Simulation summary

Calculations on ZnAlSbTe (Pmn21) with r²SCAN yield a density of 4.89 g/cm3, a ΔE vs. competing phases of 9 meV per atom and a cohesive energy of the solid of 2.88 eV/atom.
With r²SCAN, we obtain for KLaBe2Si2 (P-3m1) a density of 3.11 g/cm3, a ΔE vs. competing phases of 188 meV per atom, a cohesive energy of the solid of 3.83 eV/atom and a N(E_F) of 0.23 per eV per atom.
Calculations on CaZr8Mo4Sn3B20 (P-31m, No. 162) with r²SCAN yield a density of 6.33 g/cm3, a ΔE vs. competing phases of 102 meV per atom, a cohesive energy of the solid of 6.41 eV/atom and a N(E_F) of 0.20 per eV per atom.
Calculations on Ni5GeB2 (I4/mcm, No. 140) with r²SCAN yield a density of 8.29 g/cm3, a ΔE vs. competing phases of 50 meV per atom, a cohesive energy of the solid of 5.19 eV/atom and a N(E_F) of 0.47 per eV per atom.
With r²SCAN, we obtain for RuRh3P3 (Pnma, No. 62) a density of 8.59 g/cm3, a ΔE vs. competing phases of 45 meV per atom, a cohesive energy of the solid of 5.42 eV/atom and a N(E_F) of 0.43 per eV per atom.
With r²SCAN, we obtain for Cr2Be3Si (P4332, No. 212) a density of 4.45 g/cm3, a ΔE vs. competing phases of 57 meV per atom, a cohesive energy of the solid of 4.06 eV/atom and a N(E_F) of 0.25 per eV per atom.
Calculations on NiAu26HgTl14As4P24 (Pm, No. 6) with r²SCAN yield a density of 10.15 g/cm3, a ΔE vs. competing phases of 30 meV per atom, a cohesive energy of the solid of 3.25 eV/atom and a N(E_F) of 0.31 per eV per atom.
Calculations on ZrSe3 (P21/m) with r²SCAN+rVV10 yield a density of 5.64 g/cm3, a ΔE vs. competing phases of -61 meV per atom and a cohesive energy of the solid of 4.75 eV/atom.
With r²SCAN+rVV10, we obtain for MnW6ReSe16 (Amm2, No. 38) a density of 8.73 g/cm3, a ΔE vs. competing phases of 69 meV per atom, a cohesive energy of the solid of 4.91 eV/atom and a N(E_F) of 0.14 per eV per atom.
With r²SCAN, we obtain for ordered NiGe0.5Si0.5 (Pmc21, No. 26) a density of 7.19 g/cm3, a ΔE vs. competing phases of 47 meV per atom, a cohesive energy of the solid of 4.81 eV/atom and a N(E_F) of 0.27 per eV per atom.
With r²SCAN+rVV10, we obtain for Cd3InSbTe3 (R3m, No. 160) a density of 5.71 g/cm3, a ΔE vs. competing phases of 44 meV per atom and a cohesive energy of the solid of 2.51 eV/atom.
Calculations on Na7O2(PO4) (Pna21, No. 33) with r²SCAN yield a density of 2.54 g/cm3, a ΔE vs. competing phases of 41 meV per atom and a cohesive energy of the solid of 3.89 eV/atom.
With r²SCAN+rVV10, we obtain for CdI2-type HfTe2 a density of 7.78 g/cm3, a ΔE vs. competing phases of -125 meV per atom, a cohesive energy of the solid of 4.88 eV/atom and a N(E_F) of 0.12 per eV per atom.
With r²SCAN+rVV10, we obtain for ordered Mg0.25Cd0.75S (Pmn21, No. 31) a density of 4.18 g/cm3, a ΔE vs. competing phases of 12 meV per atom and a cohesive energy of the solid of 3.26 eV/atom.
Calculations on Li4La2BeSiO8 (P-42m, No. 111) with HSE yield a density of 4.61 g/cm3 and a ΔE vs. competing phases of 85 meV per atom.
With r²SCAN, we obtain for HfPtB (Pmmm) a density of 15.72 g/cm3, a cohesive energy of the solid of 7.12 eV/atom and a N(E_F) of 0.286 per eV per atom.